Computed values

According to r2SCAN with a full core hole, an O atom (neighbours Zn at 1.90 Å (which has 4 O), Ga at 1.92 Å (4 O), Zn at 2.02 Å (4 O), Zn at 2.04 Å (4 O)) in low-density amorphous structure of InGaZnO4 at 5.24 grams per cubic centimetre (pristine structure from quench run 7, 1 eV line broadening, absolute energy scale set by the measured peak of ZnO) (remark: such values missed their lab check; a learned potential made the glass) has an O K-edge onset energy (σ = 0.25 Mb) of 532.74 eV, a center of gravity of the O K-edge absorption from 528 to 548 eV of 538.71 eV and a position of the only O K-edge absorption peak of 535.5 eV.

According to LAK with a full core hole on r2SCAN geometries, an O atom (of a hydroxyl; neighbours Ga at 2.05 Å (which has 6 O), Ga at 2.12 Å (5 O), Ga at 2.19 Å (5 O); H at 0.979 Å; 0.98 Å from the defect) at interstitial H (charge +1; as a hydroxyl; nearest metals Ga at 2.5 Å, Ga at 2.5 Å, Ga at 2.6 Å, Ga at 2.8 Å and Ga at 2.8 Å) in a-Ga2O3 (broadening width 1 eV, energies corrected to reproduce the experimental peak in ZnO) (remark: such values missed their lab check; a learned potential made the glass) has an O K-edge onset energy (σ = 0.25 Mb) of 534.33 eV, a center of gravity of the O K-edge absorption from 528 to 548 eV of 539.48 eV and a position of the only O K-edge absorption peak of 536.7 eV.

According to r2SCAN with half a core hole, an O atom (neighbours Ga at 1.88 Å (which has 5 O), In at 2.06 Å (6 O), In at 2.17 Å (6 O); 3.12 Å from the defect) at an O vacancy (charge 0; the missing O was bonded to 3 Ga; nearest metals Ga at 1.5 Å, Ga at 1.5 Å, Ga at 2.4 Å, Ga at 3.0 Å and Ga at 3.0 Å) in a-InGaO (In:Ga = 1:2) (broadening width 1 eV, energies corrected to reproduce the experimental peak in ZnO) (remark: such values missed their lab check; a learned potential made the glass) has an O K-edge onset energy (σ = 0.25 Mb) of 531.33 eV, a center of gravity of the O K-edge absorption from 528 to 548 eV of 538.92 eV, an energy position of peak 1 of 5 in the O K-edge X-ray absorption near-edge structure of 532.6 eV, a position of the 2nd of 5 oxygen K-edge absorption peaks of 534.7 eV, an O K-edge XANES peak position (peak 3 of 5) of 537.0 eV and an energy of the 4th of 5 peaks in the oxygen K-edge X-ray absorption spectrum of 540.5 eV.

At the r2SCAN with a full core hole level, the mean spectrum of 8 random O atoms in amorphous In-Ga oxide (In:Ga = 2:1) (defect-free, quenched sample 7, 1 eV broadening, energy scale calibrated to ZnO's measured peak) (remark: such values missed their lab check; a learned potential made the glass) shows an O K-edge onset energy (σ = 0.25 Mb) of 531.82 eV, a center of gravity of the O K-edge absorption from 528 to 548 eV of 538.42 eV, an energy position of peak 1 of 2 in the O K-edge X-ray absorption near-edge structure of 533.8 eV and a position of the 2nd of 2 oxygen K-edge absorption peaks of 538.5 eV.

According to r2SCAN with half a core hole, an O atom (neighbours Zn at 1.97 Å (which has 4 O), Zn at 2.00 Å (4 O), Zn at 2.03 Å (4 O), Zn at 2.15 Å (4 O); 2.53 Å from the defect) at an O vacancy (charge +2; the missing O was bonded to 4 Zn; nearest metals Zn at 2.2 Å, Zn at 2.4 Å, Zn at 2.5 Å, Zn at 2.8 Å and Zn at 3.5 Å) in a-InZnO (In:Zn = 1:3) (broadening width 1 eV, energies corrected to reproduce the experimental peak in ZnO) (remark: such values missed their lab check; a learned potential made the glass) has an O K-edge onset energy (σ = 0.25 Mb) of 531.31 eV, a center of gravity of the O K-edge absorption from 528 to 548 eV of 538.52 eV, an energy position of peak 1 of 2 in the O K-edge X-ray absorption near-edge structure of 535.1 eV and a position of the 2nd of 2 oxygen K-edge absorption peaks of 543.6 eV.

At the r2SCAN with a full core hole level, an O atom (of a hydroxyl; neighbours Zn at 2.05 Å (which has 4 O), Zn at 2.23 Å (4 O), In at 2.29 Å (6 O), Zn at 2.44 Å (5 O); H at 0.972 Å; 0.97 Å from the defect) at interstitial H (charge +1; as a hydroxyl; nearest metals Zn at 2.4 Å, Zn at 2.6 Å, Zn at 2.6 Å, In at 2.7 Å and Zn at 2.8 Å) in a-InZnO (In:Zn = 1:2) (broadening width 1 eV, energies corrected to reproduce the experimental peak in ZnO) (remark: such values missed their lab check; a learned potential made the glass) shows an O K-edge onset energy (σ = 0.25 Mb) of 533.52 eV, a center of gravity of the O K-edge absorption from 528 to 548 eV of 539.12 eV, an energy position of peak 1 of 2 in the O K-edge X-ray absorption near-edge structure of 537.1 eV and a position of the 2nd of 2 oxygen K-edge absorption peaks of 543.6 eV.

According to LAK with a full core hole on r2SCAN geometries, an O atom (neighbours Ga at 1.86 Å (which has 4 O), In at 2.06 Å (4 O), In at 2.18 Å (6 O)) in amorphous InGaZnO_x (In/Ga/Zn molar ratio 3/1/1) (pristine structure from quench run 5, 1 eV line broadening, absolute energy scale set by the measured peak of ZnO) (remark: such values missed their lab check; a learned potential made the glass) has an O K-edge onset energy (σ = 0.25 Mb) of 531.61 eV, a center of gravity of the O K-edge absorption from 528 to 548 eV of 538.16 eV, an energy position of peak 1 of 3 in the O K-edge X-ray absorption near-edge structure of 535.1 eV, a position of the 2nd of 3 oxygen K-edge absorption peaks of 537.2 eV and an O K-edge XANES peak position (peak 3 of 3) of 539.9 eV.

At the r2SCAN with a full core hole level, an O atom (neighbours Ga at 1.88 Å (which has 5 O), Ga at 2.01 Å (5 O), In at 2.23 Å (5 O), In at 2.65 Å (6 O)) in a-InGaO (In:Ga = 1:5) (pristine structure from quench run 5, 1 eV line broadening, absolute energy scale set by the measured peak of ZnO) (remark: such values missed their lab check; a learned potential made the glass) shows an O K-edge onset energy (σ = 0.25 Mb) of 531.98 eV, a center of gravity of the O K-edge absorption from 528 to 548 eV of 538.55 eV, an energy position of peak 1 of 3 in the O K-edge X-ray absorption near-edge structure of 534.1 eV, a position of the 2nd of 3 oxygen K-edge absorption peaks of 538.9 eV and an O K-edge XANES peak position (peak 3 of 3) of 541.2 eV.

According to r2SCAN with a full core hole, an O atom (neighbours Ga at 1.90 Å (which has 4 O), Zn at 1.98 Å (4 O), Zn at 2.05 Å (4 O), Zn at 2.10 Å (4 O); 1.75 Å from the defect) at an O vacancy (charge +2; the missing O was bonded to 2 Ga and 2 Zn; nearest metals Ga at 1.8 Å, Zn at 2.3 Å, Zn at 2.6 Å, Ga at 2.6 Å and Zn at 3.0 Å) in a-GaZnO (Ga:Zn = 2:1) (broadening width 1 eV, energies corrected to reproduce the experimental peak in ZnO) (remark: such values missed their lab check; a learned potential made the glass; includes a lasting rearrangement of the glass) has an O K-edge onset energy (σ = 0.25 Mb) of 531.91 eV, a center of gravity of the O K-edge absorption from 528 to 548 eV of 538.48 eV, an energy position of peak 1 of 3 in the O K-edge X-ray absorption near-edge structure of 532.8 eV, a position of the 2nd of 3 oxygen K-edge absorption peaks of 537.5 eV and an O K-edge XANES peak position (peak 3 of 3) of 540.7 eV.

At the LAK with a full core hole on r2SCAN geometries level, an O atom (of a hydroxyl; neighbours Ga at 1.86 Å (which has 5 O), Ga at 1.94 Å (5 O); H at 0.997 Å; 1.0 Å from the defect) at interstitial H (charge +1; as a hydroxyl; nearest metals Ga at 2.3 Å, Ga at 2.3 Å, Ga at 2.5 Å, Ga at 3.3 Å and Ga at 3.3 Å) in a-GaZnO (Ga:Zn = 5:1) (broadening width 1 eV, energies corrected to reproduce the experimental peak in ZnO) (remark: such values missed their lab check; a learned potential made the glass) shows an O K-edge onset energy (σ = 0.25 Mb) of 534.14 eV, a center of gravity of the O K-edge absorption from 528 to 548 eV of 540.07 eV, an energy position of peak 1 of 4 in the O K-edge X-ray absorption near-edge structure of 536.3 eV, a position of the 2nd of 4 oxygen K-edge absorption peaks of 538.7 eV, an O K-edge XANES peak position (peak 3 of 4) of 540.9 eV and an energy of the 4th of 4 peaks in the oxygen K-edge X-ray absorption spectrum of 546.2 eV.

At the r2SCAN with half a core hole level, the mean spectrum of 8 random O atoms in amorphous Ga-Zn oxide (Ga:Zn = 1:2) (defect-free, quenched sample 3, 1 eV broadening, energy scale calibrated to ZnO's measured peak) (remark: such values missed their lab check; a learned potential made the glass) shows an O K-edge onset energy (σ = 0.25 Mb) of 532.53 eV, a center of gravity of the O K-edge absorption from 528 to 548 eV of 539.10 eV and a position of the only O K-edge absorption peak of 537.0 eV.

At the r2SCAN with half a core hole level, an O atom (of a hydroxyl; neighbours In at 2.08 Å (which has 5 O), In at 2.32 Å (6 O), In at 2.39 Å (6 O); H at 1.013 Å; 1.01 Å from the defect) at interstitial H (charge +1; as a hydroxyl; nearest metals Zn at 2.5 Å, In at 2.6 Å, In at 2.6 Å, In at 2.7 Å and In at 3.1 Å) in a-InZnO (In:Zn = 1:1) (broadening width 1 eV, energies corrected to reproduce the experimental peak in ZnO) (remark: such values missed their lab check; a learned potential made the glass; includes a lasting rearrangement of the glass) shows an O K-edge onset energy (σ = 0.25 Mb) of 532.28 eV, a center of gravity of the O K-edge absorption from 528 to 548 eV of 540.08 eV, an energy position of peak 1 of 2 in the O K-edge X-ray absorption near-edge structure of 535.4 eV and a position of the 2nd of 2 oxygen K-edge absorption peaks of 542.0 eV.

According to r2SCAN with a full core hole, an O atom (neighbours Ga at 1.85 Å (which has 4 O), Ga at 1.88 Å (5 O), In at 2.14 Å (5 O)) in amorphous InGaZnO_x (In/Ga/Zn molar ratio 2/3/1) (defect-free cell from quench 2, reconstructed into a lower-energy geometry, 1 eV spectral smearing, energy scale anchored to the experimental peak of ZnO) (remark: such values missed their lab check; a learned potential made the glass) has an O K-edge onset energy (σ = 0.25 Mb) of 532.07 eV, a center of gravity of the O K-edge absorption from 528 to 548 eV of 538.92 eV, an energy position of peak 1 of 3 in the O K-edge X-ray absorption near-edge structure of 534.0 eV, a position of the 2nd of 3 oxygen K-edge absorption peaks of 539.3 eV and an O K-edge XANES peak position (peak 3 of 3) of 546.9 eV.

At the LAK with a full core hole on r2SCAN geometries level, an O atom (neighbours In at 2.11 Å (which has 5 O), In at 2.25 Å (6 O), In at 2.30 Å (5 O), In at 2.34 Å (6 O); 2.25 Å from the defect) at an O vacancy (charge +2; the missing O was bonded to 4 In; nearest metals In at 2.3 Å, In at 2.7 Å, In at 2.7 Å, In at 2.8 Å and In at 3.4 Å) in amorphous In-Zn oxide (In:Zn = 5:1) (1 eV broadening, energy scale calibrated to ZnO's measured peak) (remark: such values missed their lab check; a learned potential made the glass) shows an O K-edge onset energy (σ = 0.25 Mb) of 531.49 eV, a center of gravity of the O K-edge absorption from 528 to 548 eV of 537.57 eV, an energy position of peak 1 of 2 in the O K-edge X-ray absorption near-edge structure of 533.0 eV and a position of the 2nd of 2 oxygen K-edge absorption peaks of 536.8 eV.

At the r2SCAN with half a core hole level, an O atom (neighbours Zn at 2.00 Å (which has 5 O), Zn at 2.01 Å (4 O), In at 2.03 Å (4 O), Zn at 2.08 Å (4 O)) in a-InZnO (In:Zn = 1:5) (pristine structure from quench run 6, 1 eV line broadening, absolute energy scale set by the measured peak of ZnO) (remark: such values missed their lab check; a learned potential made the glass) shows an O K-edge onset energy (σ = 0.25 Mb) of 531.24 eV, a center of gravity of the O K-edge absorption from 528 to 548 eV of 538.87 eV, an energy position of peak 1 of 3 in the O K-edge X-ray absorption near-edge structure of 534.4 eV, a position of the 2nd of 3 oxygen K-edge absorption peaks of 538.3 eV and an O K-edge XANES peak position (peak 3 of 3) of 544.6 eV.

According to r2SCAN with half a core hole, an O atom (neighbours Ga at 1.84 Å (which has 5 O), Zn at 1.87 Å (4 O), Zn at 1.89 Å (4 O)) in amorphous InGaZnO_x (In/Ga/Zn molar ratio 2/1/1) (pristine structure from quench run 6, 1 eV line broadening, absolute energy scale set by the measured peak of ZnO) (remark: such values missed their lab check; a learned potential made the glass) has an O K-edge onset energy (σ = 0.25 Mb) of 533.05 eV, a center of gravity of the O K-edge absorption from 528 to 548 eV of 539.33 eV, an energy position of peak 1 of 4 in the O K-edge X-ray absorption near-edge structure of 535.1 eV, a position of the 2nd of 4 oxygen K-edge absorption peaks of 537.3 eV, an O K-edge XANES peak position (peak 3 of 4) of 542.0 eV and an energy of the 4th of 4 peaks in the oxygen K-edge X-ray absorption spectrum of 547.4 eV.

At the r2SCAN with half a core hole level, an O atom (neighbours Ga at 1.82 Å (which has 4 O), Zn at 2.01 Å (4 O), In at 2.28 Å (5 O), In at 2.46 Å (6 O); 3.28 Å from the defect) at an O vacancy (charge +2; the missing O was bonded to 3 In; nearest metals In at 2.3 Å, In at 2.4 Å, In at 2.5 Å, Zn at 3.2 Å and In at 3.4 Å) in amorphous In-Ga-Zn oxide (In:Ga:Zn = 2:1:2) (1 eV broadening, energy scale calibrated to ZnO's measured peak) (remark: such values missed their lab check; a learned potential made the glass; includes a lasting rearrangement of the glass) shows an O K-edge onset energy (σ = 0.25 Mb) of 532.02 eV, a center of gravity of the O K-edge absorption from 528 to 548 eV of 538.57 eV, an energy position of peak 1 of 2 in the O K-edge X-ray absorption near-edge structure of 534.9 eV and a position of the 2nd of 2 oxygen K-edge absorption peaks of 538.5 eV.

At the r2SCAN with a full core hole level, an O atom (of a hydroxyl; neighbours In at 2.16 Å (which has 6 O), In at 2.45 Å (6 O); H at 0.970 Å; 0.97 Å from the defect) at interstitial H (charge +1; as a hydroxyl; nearest metals In at 2.5 Å, In at 2.7 Å, Ga at 3.0 Å, In at 3.2 Å and In at 3.3 Å) in amorphous InGaZnO_x (In/Ga/Zn molar ratio 1/4/1) (broadening width 1 eV, energies corrected to reproduce the experimental peak in ZnO) (remark: such values missed their lab check; a learned potential made the glass) shows an O K-edge onset energy (σ = 0.25 Mb) of 532.87 eV, a center of gravity of the O K-edge absorption from 528 to 548 eV of 538.80 eV, an energy position of peak 1 of 2 in the O K-edge X-ray absorption near-edge structure of 535.4 eV and a position of the 2nd of 2 oxygen K-edge absorption peaks of 539.9 eV.

According to r2SCAN with half a core hole, an O atom (neighbours Ga at 1.89 Å (which has 4 O), Zn at 2.05 Å (5 O), Ga at 2.08 Å (5 O), In at 2.14 Å (5 O)) in amorphous InGaZnO_x (In/Ga/Zn molar ratio 3/2/1) (pristine structure from quench run 5, 1 eV line broadening, absolute energy scale set by the measured peak of ZnO) (remark: such values missed their lab check; a learned potential made the glass) has an O K-edge onset energy (σ = 0.25 Mb) of 532.67 eV, a center of gravity of the O K-edge absorption from 528 to 548 eV of 538.91 eV, an energy position of peak 1 of 2 in the O K-edge X-ray absorption near-edge structure of 535.4 eV and a position of the 2nd of 2 oxygen K-edge absorption peaks of 538.0 eV.

According to r2SCAN with a full core hole, an O atom (neighbours Ga at 1.92 Å (which has 4 O), Ga at 1.94 Å (4 O), Ga at 2.02 Å (4 O), Zn at 2.05 Å (4 O); 3.96 Å from the defect) at an O vacancy (charge +2; the missing O was bonded to 2 Ga and 1 Zn; nearest metals Ga at 2.0 Å, Ga at 2.1 Å, Zn at 2.5 Å, Ga at 3.3 Å and Ga at 3.4 Å) in amorphous Ga-Zn oxide (Ga:Zn = 1:1) (1 eV broadening, energy scale calibrated to ZnO's measured peak) (remark: such values missed their lab check; a learned potential made the glass) has an O K-edge onset energy (σ = 0.25 Mb) of 533.20 eV, a center of gravity of the O K-edge absorption from 528 to 548 eV of 538.78 eV, an energy position of peak 1 of 2 in the O K-edge X-ray absorption near-edge structure of 535.5 eV and a position of the 2nd of 2 oxygen K-edge absorption peaks of 538.1 eV.